Calculated properties

Fe2CoNi (P-6m2), -1% (11-20) biaxial strain
functional: GGA-PBEsol
near-Fermi-level density of states (DOS, window half-width ≈ 0.2 eV): 1.472 states/eV per atom
average v_F: 2.183 10⁵ m/s
degree of spin polarisation around E_F: 7.94 %
largest single-site spin moment (m_max): 1.952 μ_B
elastic strain energy: 1.745 meV/atom
direction-averaged in-plane stress σ_ip (positive for tension): -2.545 GPa

InZnBiS4 (I-4), P = 0.5 GPa
functional: r²SCAN
volume per atom: 26.0 A^3/atom